Calculated properties

We ran r2SCAN+rVV10 on the reaction O-H* + SiCl4 + pyridine → O-SiCl3* + pyridine·HCl (first ligand exchange) on OH-terminated α-cristobalite SiO2(101) with 4.9 OH nm⁻² as single silanols (1.63 nm² cell) and found that its Δμ⊥ per cell after the step vs. the surface before it (positive outward, any gas product removed) is 0.06 e Å.

When the reaction Si-H* + Zr(NEtMe)4 → Si-NEtMe* + ZrH(NEtMe)3 (ligand's swap with surface hydrogen) on 2×1-reconstructed Si(100) surface with each dimer atom capped by a single hydrogen atom (1.18 nm² cell) is calculated with r2SCAN+rVV10, the Δμ⊥ per cell after the step vs. the surface before it (positive outward, any gas product removed) is 0.22 e Å.

We ran r2SCAN+rVV10 on the reaction Ga-N-H* + SiH2I2 → Ga-N-SiH2I* + HI (next cycle's ligand exchange; following N-H* + GaMe3 → N-GaMe2* + CH4 and then N-GaMe2* + NH3 → N-GaMe(NH2)* + CH4 and then N-GaMe(NH2)* + NH3 → N-Ga(NH2)2* + CH4; the grafted Ga is bonded to one N and one NH2 of the surface) on β-phase Si3N4(0001) at coverages of 6.0 NH2 nm⁻² and 6.0 NH nm⁻² (1.50 nm² cell) and found that its Δμ⊥ per cell after the step vs. the surface before it (positive outward, any gas product removed) is -0.30 e Å.